DFT results

Crystal  Symmetry  Case  Theory  Remark  Result
CuBi  -  sheet  r2SCAN+SOC  -  DOS near EF (about ±0.4 eV) 0.273 states/eV per atom
Ta2Fe3Ga  P63/mmc, no. 194  -  HSEsol  -  DOS near EF (about ±0.4 eV) 0.639 states/eV per atom; spin polarization ratio near the Fermi energy 35.15 %; maximum spin magnetic moment on a single atom 2.685 Bohr magnetons
V2Nb3Ta2C7  R3m  -  rev-vdW-DF2  -  DOS near EF (about ±0.4 eV) 0.426 states/eV per atom
A15 Ta3Au  -  Lu dopant on an Au site, 1 in 8  HSE12  -  DOS near EF (about ±0.4 eV) 0.691 states/eV per atom
La2Ir4RhGe3  P-4m2, no. 115  -  DFT (PBEsol)  -  DOS near EF (about ±0.4 eV) 0.585 states/eV per atom
CrV2WN4  P-6m2, no. 187  -  HSE12  -  DOS near EF (about ±0.4 eV) 0.350 states/eV per atom
Zr3Pt  Pm-3n, no. 223  -  DFT-LDA  -  DOS near EF (about ±0.4 eV) 1.104 states/eV per atom
Ti3C2Si MAX phase  -  -  DFT-LDA  -  DOS near EF (about ±0.4 eV) 0.317 states/eV per atom
Ti5GaSb2  I4/mcm, no. 140  -  DFT-LDA  -  DOS near EF (about ±0.4 eV) 0.945 states/eV per atom
Au5Ga2Ge2  C2/m, no. 12  Si dopant on a Ga site, 1 in 6  hybrid DFT (HSE06)  -  DOS near EF (about ±0.4 eV) 0.314 states/eV per atom
SrCaGaSi  Amm2, no. 38  neutral Si-on-Ga antisite defect, 28-atom cell  N12  -  DOS near EF (about ±0.4 eV) 0.464 states/eV per atom
SrCaPd2P2  Pmm2, no. 25  -  WC  -  DOS near EF (about ±0.4 eV) 0.445 states/eV per atom
V5MnSi2  P-4m2, no. 115  Ni dopant on a Si site, 1 in 8  hybrid DFT (HSE06)  -  DOS near EF (about ±0.4 eV) 0.553 states/eV per atom
Zr4AgZn  P4/mmm, no. 123  neutral Zn-on-Zr antisite defect (13-fold site), 24-atom cell  DFT (PBEsol)  -  DOS near EF (about ±0.4 eV) 0.754 states/eV per atom
AuCuSi  F-43m, no. 216  neutral Au vacancy, 24-atom cell  hybrid DFT (HSE06)  doubtful: the cell's symmetry or starting geometry may have kept it from a lower structure  DOS near EF (about ±0.4 eV) 0.315 states/eV per atom
YRuIrB2  I-4m2, no. 119  Ag dopant on a Ru site, 1 in 5  SG4  -  DOS near EF (about ±0.4 eV) 0.332 states/eV per atom